DFT results

Q: What does LAK on r²SCAN geometries give for an O atom (bonded to 1 In and 2 Ga; 2.75 Å from the defect) at an O vacancy (charge 0; the missing O was bonded to 2 In and 1 Zn; nearest metals Zn at 1.7 Å, In at 1.8 Å, In at 2.3 Å, Ga at 3.2 Å and Ga at 3.2 Å) in amorphous InGaZnO4 (cooled at 270 K/ps) (remark: such values missed their lab check; a learned potential made the glass; the sign means little, as η is near 1)?
A: The ¹⁷O quadrupole coupling constant (C_Q) is 4.16 MHz.